Calculated properties

DD-PBE0 on HSE06 geometries run on bixbyite yttrium oxide, N_O–F_O pair, charge -1, spin 1/2, about C1 symmetry, nucleus: N with 4 Y at 2.22 to 2.29 Å, part of the defect, 4.83 Å from the atom with the most spin (remark: this charge is never the stable one) finished: isotropic ¹⁴N hyperfine coupling a = 0.18 MHz, axial ¹⁴N hyperfine coupling b (A∥ = a + 2b) = 0.04 MHz, quadrupole coupling eQVzz/h of ¹⁴N = -0.58 MHz, net spin on the atom (in its Voronoi cell) = 0.000 electrons
PBEsol on HSE06 geometries run on c-boron nitride, B-site Cu, charge -1, spin 1/2, about Cs symmetry, nucleus: N with 3 B at 1.49 to 1.51 Å and 1 Cu at 1.81 Å, 1.81 Å from the atom with the most spin finished: isotropic ¹⁴N hyperfine coupling a = 4.60 MHz, axial ¹⁴N hyperfine coupling b (A∥ = a + 2b) = 6.20 MHz, quadrupole coupling eQVzz/h of ¹⁴N = -1.38 MHz, net spin on the atom (in its Voronoi cell) = 0.102 electrons